First-principles data

Ba-Zn compound BaZn (space group P4/mmm), with the lattice vectors of BaMg / GGA-PBEsol / ρ_ph(300 K) in the ab plane 44.58 micro-ohm cm / phonon contribution to the c-axis resistivity at 300 K 45.15 micro-ohm cm / electron-phonon coupling constant λ 0.692 / average distance an electron travels between collisions at 300 K 3.805 nm
scandium copper aluminum germanide Sc3CuAl3Ge2 (space group P-62m) / r²SCAN / ρ_ph(300 K) in the ab plane 27.81 micro-ohm cm / phonon contribution to the c-axis resistivity at 300 K 42.54 micro-ohm cm / electron-phonon coupling constant λ 0.361 / average distance an electron travels between collisions at 300 K 6.250 nm
Ba-Zn-Ga-Mg compound BaZnGa2Mg (space group I-4m2), with the lattice vectors of BaZnGa2Al / GGA-PBEsol / ρ_ph(300 K) in the ab plane 20.89 micro-ohm cm / phonon contribution to the c-axis resistivity at 300 K 16.10 micro-ohm cm / electron-phonon coupling constant λ 0.378 / average distance an electron travels between collisions at 300 K 8.804 nm
zirconium niobium nitride Zr3Nb3N4 (space group R32), with the lattice vectors of Zr3Mo3N4 / r²SCAN / ρ_ph(300 K) in the ab plane 88.50 micro-ohm cm / phonon contribution to the c-axis resistivity at 300 K 124.4 micro-ohm cm / electron-phonon coupling constant λ 0.764 / average distance an electron travels between collisions at 300 K 1.933 nm
Hf4InC2As (space group P-6m2) / r²SCAN / ρ_ph(300 K) in the ab plane 15.62 micro-ohm cm / phonon contribution to the c-axis resistivity at 300 K 78.35 micro-ohm cm / electron-phonon coupling constant λ 0.338 / average distance an electron travels between collisions at 300 K 7.903 nm
Ru-Pt compound RuPt3 (space group I4/mmm) / GGA-PBEsol / ρ_ph(300 K) in the ab plane 8.118 micro-ohm cm / phonon contribution to the c-axis resistivity at 300 K 15.90 micro-ohm cm / electron-phonon coupling constant λ 0.327 / average distance an electron travels between collisions at 300 K 6.605 nm
Cu3Sn (space group I4/mmm), on the lattice of Cu3Ge / r²SCAN / ρ_ph(300 K) in the ab plane 3.166 micro-ohm cm / phonon contribution to the c-axis resistivity at 300 K 3.527 micro-ohm cm / electron-phonon coupling constant λ 0.171 / average distance an electron travels between collisions at 300 K 29.50 nm [lab value: unstrained Cu3Sn (phase not stated): resistivity 8.93 μΩ cm (298 K); unstrained Cu3Sn (ε, orthorhombic, Cmcm): resistivity 8.8 μΩ cm]
Cu-Au compound CuAu (space group P-3m1) / r²SCAN / ρ_ph(300 K) in the ab plane 4.057 micro-ohm cm / phonon contribution to the c-axis resistivity at 300 K 7.079 micro-ohm cm / electron-phonon coupling constant λ 0.305 / average distance an electron travels between collisions at 300 K 18.54 nm [lab value: CuAu (Fm-3m): resistivity 14 μΩ cm (atomically disordered)]
YRhBC (space group P4/nmm) / r²SCAN / ρ_ph(300 K) in the ab plane 13.07 micro-ohm cm / phonon contribution to the c-axis resistivity at 300 K 18.56 micro-ohm cm / electron-phonon coupling constant λ 0.338 / average distance an electron travels between collisions at 300 K 9.722 nm
Mo5Cu (space group P4/mmm) / r²SCAN / ρ_ph(300 K) in the ab plane 45.49 micro-ohm cm / phonon contribution to the c-axis resistivity at 300 K 32.60 micro-ohm cm / electron-phonon coupling constant λ 1.119 / average distance an electron travels between collisions at 300 K 3.277 nm
tantalum molybdenum silicide Ta2MoSi (space group P42/mmc) / r²SCAN / ρ_ph(300 K) in the ab plane 52.38 micro-ohm cm / phonon contribution to the c-axis resistivity at 300 K 46.70 micro-ohm cm / electron-phonon coupling constant λ 0.424 / average distance an electron travels between collisions at 300 K 5.305 nm
titanium mononitride, +2.4% (111) biaxial strain, out-of-plane dimension fixed / GGA-PBEsol / ρ_ph(300 K) in the ab plane 18.68 micro-ohm cm / phonon contribution to the c-axis resistivity at 300 K 17.63 micro-ohm cm / electron-phonon coupling constant λ 0.769 / average distance an electron travels between collisions at 300 K 3.463 nm [lab value: unstrained TiN (Fm-3m): resistivity 25 μΩ cm (bulk)]